{"compound": "hexagonal GST-147", "space_group": "No. 164", "system": "scandium substituting for antimony (Sc_Sb) (site 1 of 2), site fraction 1/12", "method": "r²SCAN+rVV10", "remark": "doubtful", "substitutional energy [eV]": -3.10}